First-principles data

The reaction [C4H10O3P]* + Ru(tmm)(CO)3 → [C4H10O3P]Ru(tmm)(CO)2* + CO (Ru(tmm)(CO)3 = tricarbonyl(trimethylenemethane)ruthenium) at a full inhibitor layer of butylphosphonic acid (bound by BuPO3H2 → PC4H10O3* + ½ H2; 5.4 per nm²), less one molecule per cell, on clean Cu(111) surface (1.48 nm² surface unit cell, gas-phase pressure of 10 Pa) was studied in transition-state theory on optB88-vdW//r²SCAN+rVV10 (remark: not checked against measurements; from a constrained structure, not a true saddle; the products lie above the transition state; the reference layer relaxed to a lower form; the top may be a constrained point on the way into the layer; with estimated vibrations), where its log10 of the net rate per site in s⁻¹ at 150 °C, for this reaction in the absence of competing ones equals -37.0, its log10 of the net rate per site in s⁻¹ at 250 °C, for this reaction in the absence of competing ones equals -29.9 and its log10 of the net rate per site in s⁻¹ at 350 °C, for this reaction in the absence of competing ones equals -25.0. Within transition-state theory on optB88-vdW//r²SCAN+rVV10, the reaction Hf(NEtMe)4 → Hf(NEtMe)3* + NEtMe* (Hf(NEtMe)4 = tetrakis(ethylmethylamido)hafnium) on clean Mo(110) surface (1.12 nm² surface unit cell, gas-phase pressure of 10 Pa) (remark: r2SCAN+rVV10 missed its lab check on sticking probabilities; an unconfirmed saddle; crowded by its periodic images; the product can fall back, so it assumes a further step that takes 1 s; with estimated vibrations) is found to have a log10 of the net rate per site in s⁻¹ at 150 °C, for this reaction in the absence of competing ones of -0.8, a log10 of the net rate per site in s⁻¹ at 250 °C, for this reaction in the absence of competing ones of -0.7, a log10 of the net rate per site in s⁻¹ at 350 °C, for this reaction in the absence of competing ones of -0.7 and a log10 of the net rate per site in s⁻¹ at 450 °C, for this reaction in the absence of competing ones of -0.6. The reaction MoOF4 → MoOF3* + F* at a full inhibitor layer of bis(dimethylamino)dimethylsilane (bound by SiMe2(NMe2)2 + H* → SiC4H12N* + C2H7N; 2.1 per nm²), less one molecule per cell, on amorphous SiO2 with 4.1 OH/nm² (1.45 nm² surface unit cell, gas-phase pressure of 10 Pa) was studied in transition-state theory on r²SCAN+rVV10 (remark: not checked against measurements; one patch of a glass that a learned potential made; the product can fall back, so it assumes a further step that takes 1 s; the reference layer relaxed to a lower form; the slab has a lower form; with estimated vibrations), where its log10 of the net rate per site in s⁻¹ at 250 °C, for this reaction in the absence of competing ones equals -9.9, its log10 of the net rate per site in s⁻¹ at 400 °C, for this reaction in the absence of competing ones equals -8.0 and its log10 of the net rate per site in s⁻¹ at 550 °C, for this reaction in the absence of competing ones equals -8.5. The reaction O-H* + Hf(NMe2)4 → O-Hf(NMe2)3* + HNMe2 (Hf(NMe2)4 = tetrakis(dimethylamido)hafnium) at a full inhibitor layer of bis(dimethylamino)dimethylsilane (bound by SiMe2(NMe2)2 + H* → SiC4H12N* + C2H7N; 1.8 per nm²) on amorphous Al2O3 with 7.2 OH/nm² (1.11 nm² surface unit cell, gas-phase pressure of 10 Pa) was studied in transition-state theory on optB88-vdW//r²SCAN+rVV10 (remark: not checked against measurements; one patch of a glass that a learned potential made; the slab has a lower form; the top may be a constrained point on the way into the layer; with estimated vibrations), where its log10 of the net rate per site in s⁻¹ at 150 °C, for this reaction in the absence of competing ones equals -1.6, its log10 of the net rate per site in s⁻¹ at 250 °C, for this reaction in the absence of competing ones equals -2.7 and its log10 of the net rate per site in s⁻¹ at 350 °C, for this reaction in the absence of competing ones equals -3.4. The reaction [C6H15O3Si]* + Ru(PhEt)(Et-chd) → [C6H15O3Si]Ru(PhEt)* + Et-chd (Ru(PhEt)(Et-chd) = (1-ethyl-1,4-cyclohexadiene)(ethylbenzene)ruthenium) at a full inhibitor layer of trimethoxy(propyl)silane (bound by Si(nPr)(OMe)3 → SiC6H15O3* + ½ H2; 1.9 per nm²), less one molecule per cell, on clean Ru(0001) surface (1.57 nm² surface unit cell, gas-phase pressure of 10 Pa) was studied in transition-state theory on optB88-vdW//r²SCAN+rVV10 (remark: not checked against measurements; from a constrained structure, not a true saddle; the constraint may raise the top; with estimated vibrations), where its log10 of the net rate per site in s⁻¹ at 150 °C, for this reaction in the absence of competing ones equals -28.5, its log10 of the net rate per site in s⁻¹ at 250 °C, for this reaction in the absence of competing ones equals -20.5 and its log10 of the net rate per site in s⁻¹ at 350 °C, for this reaction in the absence of competing ones equals -16.9. Within transition-state theory on rev-vdW-DF2//r²SCAN+rVV10, the reaction O-H* + Ta(NMe2)5 → O-Ta(NMe2)4* + HNMe2 (Ta(NMe2)5 = pentakis(dimethylamido)tantalum) on O-terminated TiN(111) with 1 ML O on the sites of the next N layer and H on 1/3 of the O atoms (0.93 nm² surface unit cell, gas-phase pressure of 10 Pa) (remark: this method missed its lab check on sticking probabilities; crowded by its periodic images; from a constrained structure, not a true saddle; with estimated vibrations) is found to have a log10 of the net rate per site in s⁻¹ at 150 °C, for this reaction in the absence of competing ones of -13.7, a log10 of the net rate per site in s⁻¹ at 250 °C, for this reaction in the absence of competing ones of -12.2, a log10 of the net rate per site in s⁻¹ at 350 °C, for this reaction in the absence of competing ones of -11.2 and a log10 of the net rate per site in s⁻¹ at 450 °C, for this reaction in the absence of competing ones of -10.4. Within transition-state theory on rev-vdW-DF2//r²SCAN+rVV10, the reaction [C6H5S]* + Ru(tmm)(CO)3 → [C6H5S]Ru(tmm)(CO)2* + CO (Ru(tmm)(CO)3 = tricarbonyl(trimethylenemethane)ruthenium) at a full inhibitor layer of benzenethiol (bound by PhSH + NH2* → C6H5S* + NH3; 3.4 per nm²) on amorphous Si3N4 film surface with NH2 and NH site densities of 4.3 and 4.3 nm⁻², respectively (1.16 nm² surface unit cell, gas-phase pressure of 10 Pa) (remark: not checked against measurements; a higher saddle may lie on the way; an unconfirmed saddle; its edge-sharing tetrahedra may be unusually reactive; one patch of a glass that a learned potential made; the slab has a lower form; with estimated vibrations) is found to have a log10 of the net rate per site in s⁻¹ at 150 °C, for this reaction in the absence of competing ones of -33.8, a log10 of the net rate per site in s⁻¹ at 250 °C, for this reaction in the absence of competing ones of -27.4 and a log10 of the net rate per site in s⁻¹ at 350 °C, for this reaction in the absence of competing ones of -23.0. Within transition-state theory on HSE06-D3(BJ)//r²SCAN+rVV10, the reaction [C2H5O]* + Ru(tmm)(CO)3 → [C2H5O]Ru(tmm)(CO)2* + CO (Ru(tmm)(CO)3 = tricarbonyl(trimethylenemethane)ruthenium) at a full inhibitor layer of ethanol (bound by EtOH + OH* → C2H5O* + H2O; 4.7 per nm²) on amorphous Ta2O5 with 4.7 OH/nm² (1.27 nm² surface unit cell, gas-phase pressure of 10 Pa) (remark: not checked against measurements; from a constrained structure, not a true saddle; one patch of a glass that a learned potential made; the slab has a lower form; the true top may be higher; with estimated vibrations) is found to have a log10 of the net rate per site in s⁻¹ at 150 °C, for this reaction in the absence of competing ones of -21.9, a log10 of the net rate per site in s⁻¹ at 250 °C, for this reaction in the absence of competing ones of -17.9 and a log10 of the net rate per site in s⁻¹ at 350 °C, for this reaction in the absence of competing ones of -15.1. Within transition-state theory on rev-vdW-DF2//r²SCAN+rVV10, the reaction [C5H7O2]* + Ru(tmm)(CO)3 → [C5H7O2]Ru(tmm)(CO)2* + CO (Ru(tmm)(CO)3 = tricarbonyl(trimethylenemethane)ruthenium) at a full inhibitor layer of acetylacetone (enol) (bound by Hacac + OH* → C5H7O2* + H2O; 2.8 per nm²), less one molecule per cell, on Cu2O(100) with 5.6 bridging OH per nm² (a model of copper's native oxide) (1.43 nm² cell, gas at 10 Pa) (remark: not checked against measurements; an unconfirmed saddle; the separated products may be too high; with estimated vibrations) is found to have a log10 of the net rate per site in s⁻¹ at 150 °C, for this reaction in the absence of competing ones of -22.9, a log10 of the net rate per site in s⁻¹ at 250 °C, for this reaction in the absence of competing ones of -18.8 and a log10 of the net rate per site in s⁻¹ at 350 °C, for this reaction in the absence of competing ones of -16.0. Within transition-state theory on ωB97M-V//r²SCAN+rVV10, the reaction C6H11O* + H2O → C6H12O + OH* at a full inhibitor layer of 3-hexyne (bound by hexyne + H* → C6H11*; 2.7 per nm²) on amorphous TiO2 with 4.1 OH/nm² (1.46 nm² surface unit cell, gas-phase pressure of 10 Pa) (remark: r2SCAN+rVV10 missed its lab check on layers' densities and losses; one patch of a glass that a learned potential made; the loss may only thin the layer) is found to have a log10 of the net rate per site in s⁻¹ at 150 °C, for this reaction in the absence of competing ones of -1.1, a log10 of the net rate per site in s⁻¹ at 250 °C, for this reaction in the absence of competing ones of -0.8, a log10 of the net rate per site in s⁻¹ at 350 °C, for this reaction in the absence of competing ones of -0.6 and a log10 of the net rate per site in s⁻¹ at 450 °C, for this reaction in the absence of competing ones of -0.4. The reaction [C2H3O2]* + Zr(NMe2)4 → NMe2* + [C2H3O2]Zr(NMe2)3* (Zr(NMe2)4 = tetrakis(dimethylamido)zirconium) at a full inhibitor layer of acetic acid (bound by AcOH + OH* → C2H3O2* + H2O; 4.5 per nm²), less one molecule per cell, on hydroxylated monoclinic ZrO2(-111), with 4.5 bridging OH per nm² (1.33 nm² cell, gas at 10 Pa) was studied in transition-state theory on ωB97M-V//r²SCAN+rVV10 (remark: not checked against measurements; from a constrained structure, not a true saddle; in the adsorbed product the ligand only bridges to the surface; the constraint may raise the top; the product can fall back, so it assumes a further step that takes 1 s; with estimated vibrations), where its log10 of the net rate per site in s⁻¹ at 150 °C, for this reaction in the absence of competing ones equals -11.1, its log10 of the net rate per site in s⁻¹ at 250 °C, for this reaction in the absence of competing ones equals -13.1 and its log10 of the net rate per site in s⁻¹ at 350 °C, for this reaction in the absence of competing ones equals -14.4. Within transition-state theory on ωB97M-V//r²SCAN+rVV10, the reaction GeCl4 → GeCl3* + Cl* (opening one of the surface's Si-Si bonds) on Si(100)-(2×1), with one H on each dimer atom (1.18 nm² cell, gas at 10 Pa) (remark: r2SCAN+rVV10 missed its lab check on sticking probabilities; from a constrained structure, not a true saddle; with estimated vibrations) is found to have a log10 of the net rate per site in s⁻¹ at 150 °C, for this reaction in the absence of competing ones of -17.1, a log10 of the net rate per site in s⁻¹ at 250 °C, for this reaction in the absence of competing ones of -13.7, a log10 of the net rate per site in s⁻¹ at 350 °C, for this reaction in the absence of competing ones of -11.4 and a log10 of the net rate per site in s⁻¹ at 450 °C, for this reaction in the absence of competing ones of -9.7.